- ordered Ba₁.₅Sr₀.₅ZrNbO₆ (I4mm, no. 107), under uniaxial strain of -0.5% in the [001] direction: r2SCAN density of states within about 0.4 eV of the Fermi energy 0.199 states/eV per atom